[r2SCAN+rVV10] MgZn2As2 in I4_1/acd: calculated band gap Eg = 0.91 eV
[r2SCAN] Ti2SeS3 in P-3m1: calculated band gap Eg = 0.00 eV
[HSE06] MgAlCH in R-3m: calculated band gap Eg = 1.77 eV
[HSE06] SnGe2O6 in P-31m: calculated band gap Eg = 3.46 eV
[r2SCAN] MgInS2 in Fd-3m: calculated band gap Eg = 0.00 eV
[G0W0 with spin-orbit coupling] Zr3SnO8 in Pmmm: calculated band gap Eg = 4.58 eV
[HSE06] Si3PON5 in P2_1: calculated band gap Eg = 6.33 eV
[HSE06] Si5C6 in R-3c: calculated band gap Eg = 3.58 eV
[HSE06+D3] CsTiNbO5 in Pnma: calculated band gap Eg = 4.47 eV
[HSE06+D3] GaTeI in Pnnm: calculated band gap Eg = 2.38 eV
[PBE0] RbZrF5 in P-1: calculated band gap Eg = 8.88 eV
[r2SCAN+rVV10] tetrafluorophosphorane in Pnma: calculated band gap Eg = 8.81 eV
[DD-r2SCANH with spin-orbit coupling] Ga2Si2As2TeSe in P3m1: calculated band gap Eg = 0.87 eV
[TASK] GeSi2P4 in I-42m: calculated band gap Eg = 0.62 eV
[DD-RSH-CAM with spin-orbit coupling] 4H-zinc(II) sulfide: calculated band gap Eg = 4.09 eV; vs measured: band gap = 3.85 eV (4H)
[HSE06] ScHf4Ir3Pt2Sn2Bi2Te in Imm2: calculated band gap Eg = 0.65 eV
[DD-r2SCANH with spin-orbit coupling] Tl2Ba2Mg11Sb2F34 in P-1: calculated band gap Eg = 7.96 eV
[HSE06] indium tellurate in P321: calculated band gap Eg = 3.17 eV
[HSE06] Zn3CrN4 in Pmn2_1: calculated band gap Eg = 2.12 eV
[HSE06] HgZnTe2 in Pna21: calculated band gap Eg = 1.02 eV
[HSE06] ZnTaWN3 in P6_3mc (remark: without spin-orbit coupling): calculated band gap Eg = 0.00 eV
[G0W0 with spin-orbit coupling] LuB3O6 in Cc: calculated band gap Eg = 8.20 eV
[G0W0 with spin-orbit coupling] LaSbS4 in Pc: calculated band gap Eg = 0.48 eV
[r2SCAN] RaPo in P6_3/mmc: calculated band gap Eg = 1.99 eV